First-principles data

Within r2SCAN+U, Mg3FeSi2O8 (P2_1/c) is found to have a shear elastic modulus of 75.8 GPa, a modulus of elasticity of 191 GPa, a Poisson ratio of 0.26, a crystal density of 3.53 g cm⁻³, a bulk modulus of 131 GPa and a universal anisotropy index A^U of 0.21. In experiments on Mg1.50Fe0.50SiO4 (alloy, wadsleyite, Imma), the bulk modulus is 173 GPa (298 K).